DFT results

tetragonal Au<sub>4</sub>Pt<sub>5</sub> [I4/mmm] by MVS -> electronic density of states near the Fermi level (within about 0.4 eV) 0.722 states/eV per atom
monoclinic Y<sub>2</sub>Si<sub>3</sub> [C2/m] by DFT-r2SCAN -> V/N 19.9 Å^3/atom
tetragonal Rh<sub>2</sub>MgSrGe<sub>2</sub> [P4mm], arsenic substituting for germanium (AsGe) (site 1 of 2), 1 in 8 by r2SCAN+SOC -> electronic density of states near the Fermi level (within about 0.4 eV) 0.385 states/eV per atom
trigonal RhTeBr [P3m1], palladium substituting for rhodium (PdRh), 1 in 9 by BEEF-vdW (remark: doubtful) -> total spin magnetic moment of the cell 0.407 Bohr magnetons, maximum site-projected spin moment 0.114 Bohr magnetons
monoclinic ZnPtSr<sub>2</sub>(010) surface [P2<sub>1</sub>/m], 8.8 Å film by DFT-r2SCAN -> surface energy σ 0.65 J/m²
monoclinic La<sub>8</sub>P<sub>4</sub>S<sub>3</sub> [C2/m], neutral lanthanum-site vacancy (VLa) (next to 3 P and 3 S), 30-atom cell by DFT-r2SCAN -> mean outward NN displacement Δr around the defect 0.067 Å, displacement d<sub>max</sub> of the most displaced host atom 0.075 Å
Sc4TiO4Se4 [C2/m], (110) surface, 10.1 Å film by DFT-HSE06 -> calculated band-gap energy 1.37 eV
tetragonal MoTi<sub>2</sub>Ge<sub>2</sub> [P4/mbm] by SOGGA (remark: doubtful: it includes the strain energy of another functional's geometry) -> enthalpy of formation -0.66 eV per atom